First-principles data

r2SCAN+rVV10 predicts that MoO2Cl2 adsorbed on a full inhibitor layer of 3-hexyne (bound by hexyne → C6H9* + ½ H2; 2.8 per nm²), less one molecule per cell, on clean TiN(100) (in-plane cell area 1.78 nm²) (remark: its electronic state is in doubt) has a nearest-neighbor distance from the molecule's O to surface Ti of 1.87 Å, a nearest-neighbor distance from the molecule's Mo to surface N of 2.02 Å, a height of the precursor Mo atom above the topmost heavy atom of the undisturbed layer of -2.7 Å and a Q_Bader(adsorbate) of -1.63 e.

r2SCAN+rVV10 gives tricarbonyl(trimethylenemethane)ruthenium adsorbed on a full inhibitor layer of acetylacetone (enol) (bound by Hacac + OH* → C5H7O2* + H2O; 2.0 per nm²), less one molecule per cell, on amorphous TiO2 with 4.1 OH per nm² (1.46 nm² cell) (remark: one patch of a glass that a learned potential made) a nearest-neighbor distance from the molecule's O to surface Ti of 3.26 Å, a height of the precursor Ru atom above the topmost heavy atom of the undisturbed layer of -0.9 Å and a Q_Bader(adsorbate) of -0.01 e.

r2SCAN+rVV10 predicts that tricarbonyl(1,3-cyclohexadiene)ruthenium adsorbed on bare C54-TiSi2(001) (1.57 nm² cell) (remark: includes a rearrangement of the surface; the adsorbed molecule has a nearly broken bond; the slab has a lower form) has a nearest-neighbor distance from the molecule's O to surface Ti of 1.90 Å, a nearest-neighbor distance from the molecule's C to surface Si of 1.89 Å, a nearest-neighbor distance from the molecule's C to surface Ti of 2.19 Å, a percentage elongation of the most stretched C-O bond of the adsorbate of 21 % and a Q_Bader(adsorbate) of -4.00 e.